Crystal, Method, Remark, Electron Schottky barrier [eV], Hole Schottky barrier [eV]
"P63/mmc Be(0001) on F-43m ZnS(100), fit 2", r2SCAN+rVV10 with HSE06 band edges, this method failed a lab check: a barrier's change between two metals on one substrate, 1.61, 1.79